DFT results

formula; system; functional; remark; charge state stable for all Fermi levels in the Si band gap [e]
a regular Si atom (as a self-trapping site) near the interface of HfO2/SiO2 on Si(110); 2.4 Å into the amorphous SiO2 from interface 1, the upper (110) face of Si against SiO2, at a site bonded to 4 O; HSE06; "one site in one model; shallow levels aren't counted"; 0.00